With GGA-PBE, we obtain for the (11-20) face of trigonal Al3P2As (space group P3m1) (d_slab = 3.9 Å) (remark: doubtful: it includes the strain energy of another functional's geometry) a specific surface energy of 0.65 J/m2.
Calculations on RbInBr4 (space group P21/c) with HSE06@PBE yield a theoretical energy band gap of 2.93 eV.